DFT results

Q: What does RPBE//rev-vdW-DF2 give for the reaction MoF6* → MoF5* + F* on Mo(110) precovered with 10.7 NH per nm² (1.12 nm² cell) (remark: DFT didn't follow the whole path; the clean surface's value is doubtful; it binds differently on the clean surface)?
A: The ΔE_a,app (covered − clean), with gas-phase reference states is 1.39 eV.

Q: What does optB88-vdW//rev-vdW-DF2 give for the reaction Ir(EtCp)(chd)* → Ir(EtCp)* + chd* on Ir(111) precovered with 1.2 (EtCp) per nm² (1.61 nm² cell, chd: 1,3-cyclohexadiene) (remark: the same calculation in rev-vdW-DF2 missed its lab check on clean surfaces' barriers; the clean surface's value is doubtful; it binds differently on the clean surface)?
A: The ΔE_a,app (covered − clean), with gas-phase reference states is 2.10 eV.

Task: estimate the rev-vdW-DF2 result for the reaction N2H4* → NH2NH* + H* on Ru(0001) precovered with 1.3 PhEt per nm² (1.59 nm² cell, PhEt: ethylbenzene) (remark: this method missed its lab check on clean surfaces' barriers; the clean surface's cell may differ in width).
Answer: ΔE_a,app (covered − clean), with gas-phase reference states 0.38 eV

Task: estimate the RPBE//rev-vdW-DF2 result for the reaction Rh(acac)(cod)* → Rh(cyclo[CH2CH2CHCHCH2CHCHCH])(acac)* + H* on Rh(111) precovered with 1.3 acac per nm² (1.57 nm² cell, acac: acetylacetonate, cod: 1,5-cyclooctadiene).
Answer: ΔE_a,app (covered − clean), with gas-phase reference states 1.03 eV

Q: What does r2SCAN+rVV10//rev-vdW-DF2 give for the reaction C6H6* → cyclo[CCHCHCHCHCH]* + H* on Si-terminated C54-TiSi2(111) precovered with 18.4 Si per nm² (slab cell with a surface area of 1.36 nm²) (remark: the same calculation in rev-vdW-DF2 missed its lab check on clean surfaces' barriers; the surface itself rearranges; the layer rearranges into a lower form than its reference; the layer is metastable; only an estimate, as no saddle converged; it binds differently on the clean surface)?
A: The ΔE_a,app (covered − clean), with gas-phase reference states is -0.71 eV.

Q: What does RPBE//rev-vdW-DF2 give for the reaction Al(CH3)3* → Al(CH3)2* + CH3* on Al/Ni-terminated NiAl(110) precovered with 7.5 CH3 per nm² (slab cell with a surface area of 0.94 nm²) (remark: the barrier may be too high, as the path starts above the reactants' lowest state; the saddle has no imaginary mode on a rigid slab; it binds differently on the clean surface)?
A: The ΔE_a,app (covered − clean), with gas-phase reference states is 2.12 eV.

Q: What does rev-vdW-DF2 give for the reaction MoO2Br2* → MoO2Br* + Br* on Si-terminated tetragonal MoSi2(112) precovered with 12.1 O per nm² (1.24 nm² cell) (remark: this method missed its lab check on clean surfaces' barriers; the layer has a lower arrangement that the search missed; the surface itself rearranges; the layer rearranges into a higher form than its reference, and a lower one may exist; may include a further rebuilding of the surface; it binds differently on the clean surface)?
A: The ΔE_a,app (covered − clean), with gas-phase reference states is 3.32 eV.

Q: What does rev-vdW-DF2 give for the reaction Cu(dmap)2* → Cu(CH3N(CH3)CH2C(CH3)O)(dmap)* + H* on Al-terminated θ-CuAl2(001) precovered with 5.5 CH3 per nm² (1.83 nm² cell, dmap: 1-dimethylamino-2-propoxide) (remark: this method missed its lab check on clean surfaces' barriers; the surface itself rearranges; the layer rearranges into a higher form than its reference, and a lower one may exist; it binds differently on the clean surface)?
A: The ΔE_a,app (covered − clean), with gas-phase reference states is 1.63 eV.